Computed values

| Compound | Space group | Method | Total (electronic + ionic) dielectric constant |
|---|---|---|---|
| MoW₃S₈ | R3m | PBE+D3(BJ) | 12.2 |